DFT results

4H-CSi, N–Ti defect pair (N(C)–Ti(Si)), 4H polytype, charge 0, spin 1/2, on the hexagonal site of C and the quasi-cubic site of Si, about Cs symmetry, nucleus: C with 3 Si at 1.83 to 1.85 Å and 1 Ti at 2.02 Å, 2.02 Å from the atom with the most spin, mean of 2 alike / DD-PBE0 on HSE06 geometries / ¹³C Fermi contact term a: -9.27 MHz / ¹³C anisotropic hyperfine parameter b (A∥ = a + 2b): 0.56 MHz / N↑ − N↓ in the atom's Voronoi cell: 0.000 electrons